Simulation summary

Crystal; Case; Functional; Al-I distance in the transition state (breaking bond) [Å]; Magnitude of the transition state's imaginary frequency (rigid slab) [cm-1]; Net Bader charge on the adsorbate in the transition state [e]; Zero-point correction to the forward barrier [eV]
the reaction Al(acac)I* → Al(acac)* + I* on Al/Cu-terminated θ-CuAl2(101); acac: acetylacetonate; rev-vdW-DF2; 3.22; 33; 0.28; 0.01